compound  system  method  remark  overall reaction energy ΔE (isolated reactants → isolated products) [eV]  energy of reaction with all products still adsorbed, relative to the isolated reactants [eV]  desorption energy of the gaseous byproduct [eV]
β-phase Si₃N₄(0001) at coverages of 6.0 NH₂ nm⁻² and 6.0 NH nm⁻²  reaction N-H* + SiH2Cl2 → N-SiHCl2* + H2 (first ligand exchange), 1.50 nm² cell  RPBE//r2SCAN+rVV10  not checked against measurements; other bonds change too  -0.35  -0.33  -0.02